DFT results

Crystal  Case  Functional  Remark  ΔG_rxn at 25 °C [kJ/mol]
aqueous-phase reaction [B(OH)3(OOH)]⁻ + H2O2 → [B(OH)2(OOH)2]⁻ + H2O  un-ionized molecules at 1 M in pure water, without explicit solvation  LC-ωPBE-D3(BJ)/SMD//B3LYP-D4  checked against only a few measurements  -7.8
the aqueous reaction H2O + Si(GeH3)3(SiH2OH) → SiH2(OH)2 + SiH(GeH3)3  undissociated molecules at 1 mol/L in pure water, no explicit solvent  r2SCAN-D4/SMD//B3LYP-D4  checked against only a few measurements  -95.8
aqueous-phase reaction of H2SO4 with In(OH)2(AsH2)(H2O) to form S(O)2(OH)(OIn(OH)2(H2O)) and AsH3  un-ionized molecules at 1 M in pure water, without explicit solvation  PBE0-D3(BJ)/SMD//B3LYP-D4  checked against only a few measurements  -38.0
reaction H2O2 + Si(OH)3(OSiH3) → Si(OH)3(OOH) + SiH3(OH) in aqueous solution  un-ionized molecules at 1 M in pure water, without explicit solvation  r2SCAN-D4/SMD//B3LYP-D4  checked against only a few measurements  25.7